Calculated properties

r2SCAN predicts that Sn on the Ge site (Sn_Ge) (site 1 of 2) in CdBeGe2P4 (space group #82) (1 of 10 replaced) has a unit-cell parameter a of 5.466 Å, a c lattice constant of 10.77 Å, an average distance from the impurity site to the 4 nearest atoms of 2.518 Å and a volume change per atom of 1.202 %. r2SCAN gives Y3ScIr4 (space group P4/mmm) a unit-cell parameter a of 3.304 Å and a c lattice constant of 13.95 Å. r2SCAN gives Zn2ScGe (space group #123) a unit-cell parameter a of 3.944 Å and a c lattice constant of 4.194 Å. r2SCAN predicts that Ge on the Si site (Ge_Si) in K2SiP2 (space group #72) (1 of 6 replaced) has a unit-cell parameter a of 6.870 Å, a b lattice parameter of 12.99 Å, a c lattice constant of 6.135 Å, an average distance from the impurity site to the 4 nearest atoms of 2.345 Å and a volume change per atom of 0.764 %. r2SCAN gives Ga on the Mn site (Ga_Mn) in ZnMnIn2F6 (space group #225) (1 of 4 replaced) a unit-cell parameter a of 8.340 Å, an average distance from the impurity site to the 6 nearest atoms of 1.923 Å and a volume change per atom of -0.228 %. r2SCAN predicts that S on the B site (S_B) (6-fold site) in Ru2B3 (space group #194) (1 of 24 replaced) has a unit-cell parameter a of 2.944 Å, a c lattice constant of 12.76 Å, an average distance from the impurity site to the 6 nearest atoms of 2.257 Å and a volume change per atom of 2.379 %. r2SCAN predicts that Hf on the Nb site (Hf_Nb) (site 1 of 2) in WNb2ZrN4 (space group #156) (1 of 8 replaced) has a unit-cell parameter a of 2.989 Å, a c lattice constant of 11.24 Å, an average distance from the impurity site to the 6 nearest atoms of 2.229 Å and a volume change per atom of 0.478 %. r2SCAN gives Hg on the In site (Hg_In) in 3R-InAgO2 (1 of 7 replaced) a unit-cell parameter a of 3.306 Å, a c lattice constant of 18.93 Å, an average distance from the impurity site to the 6 nearest atoms of 2.342 Å and a volume change per atom of 1.252 %.